Calculations on Cu6Br2FI3 in P31m with LAK (remark: doubtful: it includes the strain energy of another functional's geometry) yield an energy of mixing ΔE_mix (reference states: Cu2BrI and Cu2FI, both in space group P3m1) of 2.239 meV atom⁻¹.